r²SCAN gives a free-standing (110) slab, 1.21 nm thick, of Rh [Fm-3m] (thickness: 9 atomic layers, adsorbate: F (ordered, top side only), coverage: 9.8 atoms/nm²) (remark: not checked against measurements; magnetic here, unlike the bulk, perhaps spuriously) a [E(slab + n F) − E(slab) − (n/2) E(F2)]/n without ZPE of -2.78 eV.